{"compound": "Li2HgGeS2Te2", "space_group": "C2", "method": "PBEsol", "bulk modulus B [GPa]": 35}
{"compound": "gamma′-Ni3Al", "space_group": "Pm-3m", "system": "+1% uniaxial strain along [001]", "method": "HSE06", "remark": "without LO-TO splitting", "maximum zone-center phonon frequency (no LO-TO splitting) [cm^-1]": 334}